Calculated properties

VCo₂Ga₃ in P4/mmm, neutral cobalt antisite on the vanadium site, simulation box of 24 atoms by DFT-r2SCAN (remark: doubtful: the result may have an error that comes from the set-up or the analysis) => average outward displacement of the defect's nearest neighbors -0.011 angstrom
Ti₃Nb₂C₄ in C2/m by DFT-PBEsol => minimum optical phonon frequency ω_min at the Γ point (imaginary modes negative) 173.4 cm-1
Nb2V2C3 in C2/m, (110) surface, 8.7 Å film by DFT-HSE06 => work function Φ 3.0 eV
CrNi₇ in P-6m2, cobalt at the nickel position (site 3 of 3), substitution level 1/21 by HISS => density of states N(E) averaged over approximately E_F ± 0.4 eV 0.270 states/eV per atom, DOS spin polarization near E_F 6.60 %, largest atomic spin magnetic moment 3.500 μB
Ca₂LaCu in P4mm, (110) surface, 5.1 Å slab by DFT (LDA) => work function Φ 2.8 eV
In₂Se in P6₃/mmc, neutral vacant indium site, simulation box of 24 atoms by r2SCAN+SOC => density of states N(E) averaged over approximately E_F ± 0.4 eV 0.214 states/eV per atom
ScMoC₂, thin film exposing the (11-20) face, ca. 8 Å thick, in the ordered crystal's own setting, outermost Sc sites occupied by Y by DFT-HSE06 (remark: doubtful) => work function Φ 3.1 eV
BaAg₂SiS₂Te₂ in C2, (100) surface, 10.7 Å slab by DFT-PBEsol => VBM depth below vacuum 5.1 eV
CdZn₅SSe₅ in P3m1, neutral vacant selenium site (site 5 of 5), 36-atom cell, μ_i = μ_i(pure element) by PET-OMat-S (machine-learned potential) => ΔE_f 3.2 eV
La₃YBi₂Sb₂ in Cmmm by DFT-HSE06 (remark: doubtful: it includes the strain energy of another functional's geometry) => heat of formation -1.4 eV per atom
Mg₅Y in P4/mmm, (101) surface, 6.7 Å slab by HISS => computed band-gap energy 0.0 eV
InSbTe₂ in R3m, bismuth at the tellurium position (site 1 of 2), substitution level 1/14 by WC (remark: doubtful: it includes the strain energy of another functional's geometry) => substitution energy 0.4 eV
Y₄Sn₃ in I-43d by DFT-r2SCAN => density of states N(E) averaged over approximately E_F ± 0.4 eV 0.478 states/eV per atom
BaY₂O₄ in Cmcm by r2SCAN+SOC => computed largest energy gap near the Fermi level 3.421 eV, computed energy separation between the highest filled and lowest empty states 3.421 eV
Sr2OsH6 in Fm-3m, neutral Os interstitial, 72-atom cell, from the pure elements by DFT (LDA) (remark: doubtful: it includes the strain energy of another functional's geometry) => ΔE_f 4.0 eV
Cs2SnCl2At2 in I4/mmm, (100) surface, 8.3 Å film by TM => CBM depth below vacuum 2.8 eV
MgTi₂Ir₂Co₂Al in P-4m2, cadmium at the aluminum position, substitution level 1/4 by DFT-r2SCAN => substitution energy 2.6 eV
Sr₄Cu₄Bi₃Sb in Imm2 by DFT-HSE06 => atomic volume 28 Å3/atom
YScAsTe in R3m by DFT (LDA) (remark: doubtful: it includes the strain energy of another functional's geometry) => heat of formation -1.5 eV per atom
TiNb₂C in P6₃/mmc, (10-10) surface, 8.0 Å slab by r2SCAN+SOC (remark: doubtful: it includes the strain energy of another functional's geometry) => specific surface energy 2.7 J m⁻²
Fe₂RhPd₉ in P4/mmm by PBEsol+DMFT => max. long-lived d moment (PM state) 3.020 μB, largest instantaneous d-electron local moment 3.123 μB
Ta₂W₂SSe₇ in Pm by r2SCAN+rVV10+SOC => density of states N(E) averaged over approximately E_F ± 0.4 eV 0.422 states/eV per atom
Zr5ZnSn3 in P63/mcm, In substituting for Sn, 1 in 12 by DFT-PBEsol => substitution energy 0.9 eV
PdGa5 in I4/mcm, neutral N interstitial, 24-atom cell by DFT-PBEsol => density of states N(E) averaged over approximately E_F ± 0.4 eV 0.246 states/eV per atom